{"formula": "monoclinic ordered Mg₀.₅Hg₀.₅S", "sg": "C2/m, No. 12", "case": "cell parameters taken from MgHgSe₂", "xc": "GW (G0W0@PBEsol)", "computed smallest valence-to-conduction band gap at the same k-point [eV]": 2.863}
{"formula": "cubic ScLiZnAl", "sg": "F-43m, No. 216", "xc": "PET-OMAD-S (machine-learned potential)", "longitudinal sound speed in the polycrystalline material [km s⁻¹]": 5.744, "transverse sound velocity vt of the polycrystalline aggregate [km s⁻¹]": 3.360, "Debye temperature from elastic wave velocities [K]": 442.4}
{"formula": "Ga4AlInN4SbP", "sg": "Cm", "xc": "GGA-PBEsol", "mean atomic volume [Å^3/atom]": 15}
{"formula": "hexagonal SrPt₃Zn₂", "sg": "P6/mmm, No. 191", "xc": "r²SCAN", "E_f [eV atom⁻¹]": -0.8}